Computed values

At the DFT-PBEsol level, Ga3AlAs4 in Cm (+1.5% uniaxial strain along [001]) shows a longest distance from Ga to its first shell of neighbours of 2.481 Å and a mean transverse strain of -0.421 %.
At the DFT-PBEsol level, InGaSeTe in Ima2 shows a longest distance from Ga to its first shell of neighbours of 2.652 Å.
According to DFT-PBEsol, monoclinic InGaAsSb in C2/m (at 2 GPa) has a longest distance from Ga to its first shell of neighbours of 3.058 Å and a change in volume of -2.830 %.
According to DFT-PBE, monoclinic AlGaO₃ in Cm (biaxially strained by -0.8% in the (001) plane) has a longest distance from Ga to its first shell of neighbours of 2.101 Å and a strain normal to the (001) plane of 0.448 %.
At the DFT-PBEsol level, Ga3AlN4 in Pm (+2% biaxial strain in the (001) plane) shows a longest distance from Ga to its first shell of neighbours of 1.990 Å and a strain normal to the (001) plane of -1.222 %.
According to DFT-PBEsol, orthorhombic Al₂GaN₃ in Cmc2₁ (biaxially strained by -0.8% in the (001) plane) has a longest distance from Ga to its first shell of neighbours of 1.950 Å and a strain normal to the (001) plane of 0.428 %.
At the DFT-PBE level, orthorhombic GaInTe₂ in I222 ([100] axis strained uniaxially by +1.5%) shows a longest distance from Ga to its first shell of neighbours of 3.644 Å and a mean transverse strain of -0.383 %.
According to DFT-PBE, orthorhombic Ga₂PAs in Pmc2₁ ([010] axis strained uniaxially by +3.6%) has a longest distance from Ga to its first shell of neighbours of 2.531 Å and a mean transverse strain of -0.685 %.
According to DFT-PBE, monoclinic AlGa₇As₈ in Cm (biaxially strained by +2% in the (100) plane) has a longest distance from Ga to its first shell of neighbours of 2.533 Å and a strain normal to the (100) plane of -0.886 %.
According to DFT-PBEsol, monoclinic GaInO₃ in Cm ([001] axis strained uniaxially by +1%) has a longest distance from Ga to its first shell of neighbours of 2.087 Å and a mean transverse strain of -0.467 %.
According to DFT-PBEsol, orthorhombic GaIn₂Sb₃ in Imm2 ([100] axis strained uniaxially by +2.4%) has a longest distance from Ga to its first shell of neighbours of 2.711 Å and a mean transverse strain of -0.684 %.
According to DFT-PBEsol, monoclinic AlGa₅P₆ in Cm (biaxially strained by +1% in the (001) plane) has a longest distance from Ga to its first shell of neighbours of 2.373 Å and a strain normal to the (001) plane of -0.471 %.
At the DFT-PBEsol level, orthorhombic Ga₃Au in Amm2 shows a longest distance from Ga to its first shell of neighbours of 3.055 Å.
According to DFT-PBE, orthorhombic GaLiAsCl in I2₁2₁2₁ (remark: doubtful) has a longest distance from Ga to its first shell of neighbours of 2.665 Å.
According to DFT-PBEsol, monoclinic Al₃Ga₂InAs₆ in Cm (biaxially strained by -1% in the (001) plane) has a longest distance from Ga to its first shell of neighbours of 2.487 Å and a strain normal to the (001) plane of 0.558 %.
At the DFT-PBE level, monoclinic AlGaN₂ in Cm (biaxially strained by -1% in the (001) plane) shows a longest distance from Ga to its first shell of neighbours of 1.975 Å and a strain normal to the (001) plane of 0.696 %.